InAl₂As₃ (space group Imm2, no. 44); PET-OMAD-S (machine-learned potential) (remark: without LO-TO splitting); highest-frequency Γ mode without LO–TO splitting: 345 1/cm
Hf₂AlSi₂ (space group Immm, no. 71), -1.6% biaxial strain in the (010) plane; PET-MAD-S 1.6 (machine-learned potential) (remark: without LO-TO splitting); highest-frequency Γ mode without LO–TO splitting: 459 1/cm
Cs2NaGaBr6 (space group Fm-3m); r2SCAN (remark: without LO-TO splitting); highest-frequency Γ mode without LO–TO splitting: 179 1/cm
TaNi₆Sn (space group P4/mmm, no. 123), -1% biaxial strain in the (110) plane; r2SCAN (remark: without LO-TO splitting); highest-frequency Γ mode without LO–TO splitting: 269 1/cm
ZrAuGa2 (space group P4/mmm); LDA (remark: without LO-TO splitting); highest-frequency Γ mode without LO–TO splitting: 232 1/cm
Ca₃PdAs₄ (space group Immm, no. 71), on the lattice of Sr3PdAs4; PET-OMAD-S (machine-learned potential) (remark: without LO-TO splitting); highest-frequency Γ mode without LO–TO splitting: 234 1/cm
Sc2Ni4BCSi2 (space group Amm2); PET-OMat-S (machine-learned potential) (remark: without LO-TO splitting); highest-frequency Γ mode without LO–TO splitting: 599 1/cm
In₃Ga₄Sb₇ (space group R3m, no. 160); PBEsol (remark: without LO-TO splitting); highest-frequency Γ mode without LO–TO splitting: 208 1/cm